Simulation summary

Within PBE, the magnesium zinc cadmium oxide Mg9Zn2CdO12 (C2/m, no. 12) is found to have a mean distance from Zn to its 6 nearest neighbours of 2.197 Å and a mean distance from Cd to its 6 nearest neighbours of 2.291 Å. the zinc cadmium tin oxide ZnCdSnO4 (Pmc2_1, no. 26) was studied in PBEsol, where its mean distance from Zn to its 6 nearest neighbours equals 2.207 Å.